Calculated properties

formula  system  functional  remark  log10 of the reverse rate constant in s⁻¹ (250 °C)
bare W(110)  reaction [C4H10O3P]H* + Hf(NEtMe)4 → [C4H10O3P]Hf(NEtMe)3* + HNEtMe (Hf(NEtMe)4 = tetrakis(ethylmethylamido)hafnium) at a full inhibitor layer of butylphosphonic acid (bound by BuPO3H2 → PC4H10O3* + ½ H2; 5.4 per nm²), less one molecule per cell,, 1.48 nm² cell, gas at 10 Pa  transition-state theory on optB88-vdW//r2SCAN+rVV10  not checked against measurements; a chelated product may be lower; a higher saddle may lie on the way; a product has no bond to the surface, and might desorb; an unconfirmed saddle; the reference layer relaxed to a lower form; with estimated vibrations  11.2